Calculated properties

formula & symmetry & system & functional & E_vac − E_F [eV] \\
\hline
LaYO2 & - & (11-20) film, about 13 Å thick (on the ordered crystal's own axes) & HSE12+SOC & 2.2 \\
V2Ru & - & film, in (0001) orientation,, roughly 13 Å in thickness, a {111} face of the cubic parent, outermost vanadium substituted with chromium & r2SCAN & 4.4 \\
Sc4TiO4Se4 & C2/m & (100) surface, 13.1 Å film & PBEsol & 3.9 \\
(100) ordered NiGe0.25Si0.75 surface & Pmn21, #31 & 8.3 Å thick & r2SCAN & 4.8 \\